First-principles data

At the r2SCAN level, Al2 As3 In3 Sb2 [R3m] (+1% uniaxial deformation along [1-100]) shows an average Poisson strain of -0.262 %. At the r2SCAN level, O6 Ta2 Zn1 [P42/mnm] (-3% uniaxial deformation along [001]) shows an average Poisson strain of 1.059 %. According to HSE06, delafossite LaCuO2 (+1% uniaxial deformation along [11-20]) has an average Poisson strain of -0.274 %. According to HSE06, Be5 Mg1 S2 Te4 [P3m1] (-1.5% uniaxial deformation along [0001]) has an average Poisson strain of 0.316 %. At the PBEsol level, chalcopyrite CuBS2 (+1.5% uniaxial deformation along [001]) shows an average Poisson strain of -0.495 %. According to r2SCAN, Ba1 Nb2 O8 Ti1 [P-3m1] (+1.5% uniaxial deformation along [11-20]) has an average Poisson strain of -0.535 %. At the r2SCAN level, Ge1 N4 Sn1 Zn2 [I-4] (-1% uniaxial deformation along [001]) shows an average Poisson strain of 0.385 %. At the HSE06 level, Pb3SnSTe3 [R3m] (+1% uniaxial strain along [0001]) shows an average Poisson strain of -0.247 %. According to r2SCAN, Au1 H2 Li1 [R-3m] (-1.5% uniaxial deformation along [0001]) has an average Poisson strain of 0.363 %. According to r2SCAN, delafossite CuGaO2 (+0.8% uniaxial deformation along [0001]) has an average Poisson strain of -0.233 %. According to r2SCAN, Ga1 Hf2 N1 [P63/mmc] (+1.5% uniaxial deformation along [1-100]) has an average Poisson strain of -0.364 %. According to r2SCAN, CsY2TlSe4 [P-6m2] (+1% uniaxial strain along [0001]) has an average Poisson strain of -0.242 %. At the r2SCAN level, In2 P2 S2 Se1 Te5 [P1] (-0.5% uniaxial deformation along [010]) shows an average Poisson strain of 0.157 %. According to r2SCAN, Ag1 Cs3 Te1 [P63/m] (-1% uniaxial deformation along [0001]) has an average Poisson strain of 0.218 %. At the r2SCAN level, ordered Cs0.5Li0.5I [P4/nmm] (+3% uniaxial deformation along [001]) shows an average Poisson strain of -0.246 %. At the r2SCAN+D3(BJ) level, Hf4ZrS9Te [P3m1] (+3% uniaxial strain along [11-20]) shows an average Poisson strain of -0.578 %. At the r2SCAN level, Au1 Hf4 Ir1 [P4/mmm] (+1% uniaxial deformation along [001]) shows an average Poisson strain of -0.366 %. According to r2SCAN, rutile SnO2 (+1.2% uniaxial deformation along [001]) has an average Poisson strain of -0.415 %. At the HSE06 level, As2 Ga6 In1 P5 [R3m] (-0.75% uniaxial deformation along [11-20]) shows an average Poisson strain of 0.165 %. At the r2SCAN level, Cd3 Hg1 S2 Te2 [P3m1] (+1% uniaxial deformation along [0001]) shows an average Poisson strain of -0.306 %. At the r2SCAN level, Cd2 Hg4 S1 Te5 [P3m1] (+1.5% uniaxial deformation along [1-100]) shows an average Poisson strain of -0.537 %. At the HSE06 level, Br2 H1 K1 [R-3m] (-3.6% uniaxial deformation along [1-100]) shows an average Poisson strain of 1.278 %. At the r2SCAN level, Cs2PdH4 [P42/mnm] (+2.4% uniaxial strain along [001]) shows an average Poisson strain of -0.649 %. According to PBEsol, Bi2 O2 Se1 [I4/mmm] (+1% uniaxial deformation along [001]) has an average Poisson strain of -0.189 %. At the HSE06 level, C1 Mg1 N2 [R-3m] (-0.5% uniaxial deformation along [0001]) shows an average Poisson strain of 0.155 %. At the r2SCAN level, Co1 Mo1 Nb2 [P4/mmm] (+1.2% uniaxial deformation along [001]) shows an average Poisson strain of -0.311 %. At the r2SCAN level, Au1 Pd1 Si2 Sr1 [I-4m2] (-2.4% uniaxial deformation along [110]) shows an average Poisson strain of 0.828 %. At the r2SCAN level, geikielite (MgTiO3) (-3% uniaxial deformation along [0001]) shows an average Poisson strain of 0.600 %. According to r2SCAN+rVV10, C1 Si1 [P-6m2] (+0.5% uniaxial deformation along [11-20]) has an average Poisson strain of -0.097 %. According to r2SCAN, In2SnPb [I-4m2] (+1% uniaxial strain along [010]) has an average Poisson strain of -0.418 %. According to r2SCAN, Au2 In1 Sb1 [R-3m] (+1.6% uniaxial deformation along [1-100]) has an average Poisson strain of -0.738 %. According to r2SCAN, B1 In1 P1 Sb1 [R3m] (-0.5% uniaxial deformation along [0001]) has an average Poisson strain of 0.095 %.